DFT results

Task: estimate the PBEsol+DMFT result for AgP2VS6 (No. 13) (remark: not the ground state).
Answer: largest long-lived d-shell local moment in the paramagnetic state 2.010 Bohr magnetons and largest instantaneous d-shell magnetic moment 2.469 Bohr magnetons

Task: estimate the PBEsol result for YGaSe2 (No. 166).
Answer: formation energy per atom -1.27 eV/atom

Q: What does r²SCAN+SOC give for Ge replacing Si (Ge_Si) in Sc2Rh5B2Si (No. 127) (on 1 of 4 sublattice sites)?
A: The substitution energy E_sub is 0.52 eV.

Q: What does WC give for HfPt2Cu (No. 139)?
A: The near-Fermi-level density of states (DOS, window half-width ≈ 0.2 eV) is 0.364 states/eV per atom and the mean magnitude of the group velocity on the Fermi surface is 5.851 10⁵ m/s.

Task: estimate the r²SCAN result for HfInSe2 (No. 160).
Answer: near-Fermi-level density of states (DOS, window half-width ≈ 0.2 eV) 0.391 states/eV per atom and mean magnitude of the group velocity on the Fermi surface 5.267 10⁵ m/s

Task: estimate the PBEsol result for Sb replacing Te (Sb_Te) (site 1 of 4) in CuGa5Te8 (No. 5) (on 1 of 24 sublattice sites).
Answer: calculated ε(lowest unoccupied) − ε(highest occupied) 0.000 eV

Q: What does HSE03 give for In replacing Sn (In_Sn) in AuAg2Sn (No. 123) (on 1 of 8 sublattice sites)?
A: The near-Fermi-level density of states (DOS, window half-width ≈ 0.4 eV) is 0.272 states/eV per atom.

Q: What does HSE06 give for Pt3Te2 (No. 155)?
A: The calculated band-gap energy is 0.00 eV.

Task: estimate the SevenNet-0 (machine-learned potential) result for a neutral vanadium-on-Ru antisite in V2MoRu (No. 123) (32-site supercell, all Δμ = 0 relative to the elemental phases).
Answer: defect formation energy 0.12 eV

Task: estimate the HISS result for a (101)-oriented surface of Y2Pd2Ga (No. 127) (11.5 Å thick film).
Answer: calculated band-gap energy 0.00 eV

Q: What does PET-OMat-S+D3(BJ) (machine-learned potential) give for a neutral S monovacancy (V_S) (site 1 of 5) in TiPt4S10 (No. 164) (45-site supercell, all Δμ = 0 relative to the elemental phases)?
A: The defect formation energy is 2.19 eV.

Q: What does r²SCAN+SOC give for W replacing In (W_In) in rock-salt indium monoselenide (on 1 of 16 sublattice sites)?
A: The near-Fermi-level density of states (DOS, window half-width ≈ 0.4 eV) is 0.371 states/eV per atom.

Task: estimate the r²SCAN result for TeSO4 (No. 46).
Answer: harmonic average of the effective mass of holes over crystal directions 3.788 m₀

Task: estimate the vdW-DF3-opt1 result for MgScPt (No. 157).
Answer: near-Fermi-level density of states (DOS, window half-width ≈ 0.4 eV) 0.771 states/eV per atom

Q: What does HSE06 give for a (100)-oriented surface of W5Mo4 (No. 12) (4.7 Å thick film)?
A: The vacuum work function is 4.18 eV.

Task: estimate the PBEsol result for a neutral Zr monovacancy (V_Zr) in HfZrMoRh (No. 216) (32-site supercell, all Δμ = 0 relative to the elemental phases).
Answer: defect formation energy 4.99 eV

Task: estimate the r²SCAN result for a (110)-oriented surface of sodium gallate (No. 122) (3.7 Å thick film).
Answer: calculated smallest valence-to-conduction band gap at the same k-point 3.756 eV

Task: estimate the MACE-MPA-0 (machine-learned potential) result for Y4Ag4SeS3Te4 (No. 8).
Answer: formation energy per atom -1.16 eV/atom

Q: What does HSE06 give for Ca3SiS (Imma)?
A: The calculated band-gap energy is 1.10 eV.

Task: estimate the HSE06 result for Sc2NiAg (No. 123) (remark: doubtful: it includes the strain energy of another functional's geometry).
Answer: formation energy per atom -0.39 eV/atom

Task: estimate the HISS result for Au (Im-3m).
Answer: calculated band-gap energy 0.00 eV
In experiments on Au (Fm-3m), the band gap is 0 eV (a metal, no gap).

Task: estimate the vdW-DF-cx result for a (100)-oriented surface of Ba2HgSb2 (No. 36) (9.7 Å thick film) (remark: doubtful: it includes the strain energy of another functional's geometry).
Answer: surface energy γ 0.80 J m-2

Task: estimate the HSE06 result for a (010)-oriented surface of Ti4Mo3 (No. 8) (7.9 Å thick film).
Answer: near-Fermi-level density of states (DOS, window half-width ≈ 0.2 eV) 0.696 states/eV per atom

Task: estimate the r²SCAN0 result for Ge replacing In (Ge_In) (site 3 of 4) in ordered InTe0.25S0.75 (No. 6) (6.25% Ge doping) (remark: doubtful).
Answer: calculated maximum bandgap in the neighbourhood of the Fermi energy 1.517 eV